formula; space group; method; remark; enthalpy of mixing ΔH_mix from the Cm end members Pb2Sn2S3Se and Pb2Sn2Te3Se [meV/atom]
Pb2Sn2TeS2Se; Cm; r²SCANh; doubtful: it includes the strain energy of another functional's geometry; 14.00